We ran HSE06 (relaxed in HSE06) on interstitial H in non-crystalline Sn-Zn oxide of metal ratio Sn:Zn = 1:1 (site mean) (remark: a learned potential made the glass; not checked against measurements; leaves out levels buried in the valence band, so may be too shallow; some of its traps are shallow in r2SCAN, and may ionise in a larger cell) and found that its occupied defect-level position referred to E_CBM (Kohn-Sham), q = -1, as a hydroxyl beside two trapped electrons is -1.05 eV. When interstitial H in non-crystalline In-Si oxide of metal ratio In:Si = 14:1 (site mean) is calculated with DD-PBE0 (remark: a learned potential made the glass; not checked against measurements; leaves out levels buried in the valence band, so may be too shallow; some of its traps are shallow in r2SCAN, and may ionise in a larger cell), the occupied defect-level position referred to E_CBM (Kohn-Sham), q = -1, as a hydroxyl beside two trapped electrons is -1.21 eV. When an O vacancy in amorphous In-Ga-Sn-Zn oxide (In:Ga:Sn:Zn = 2:1:1:2) (site mean) is calculated with HSE06 (remark: a learned potential made the glass; probably too shallow; leaves out levels buried in the valence band, so may be too shallow; some of its traps are shallow in r2SCAN, and may ionise in a larger cell), the EKS − E_CBM for the filled defect level, q = 0 is -1.13 eV. When an O vacancy in amorphous In2O3 (in cells of 150 atoms) (mean over 7 sites with 4 In around the O site) is calculated with HSE06 (remark: a learned potential made the glass; probably too shallow; leaves out levels buried in the valence band; some of its traps are shallow in r2SCAN, and may ionise in a larger cell), the EKS − E_CBM for the filled defect level, q = 0 is -0.69 eV. We ran HSE06 (relaxed in HSE06) on O-site vacancy in 5:1 In:Sb amorphous oxide (cation atomic ratio) (site mean) (remark: a learned potential made the glass; probably too shallow; leaves out levels buried in the valence band, so may be too shallow; some of its traps are shallow in r2SCAN, and may ionise in a larger cell) and found that its EKS − E_CBM for the filled defect level, q = 0 is -1.11 eV. We ran HSE06 on O-site vacancy in 2:1 Sn:Zn amorphous oxide (cation atomic ratio) (site mean) (remark: a learned potential made the glass; probably too shallow; leaves out levels buried in the valence band, so may be too shallow; some of its traps are shallow in r2SCAN, and may ionise in a larger cell) and found that its EKS − E_CBM for the filled defect level, q = 0 is -0.97 eV.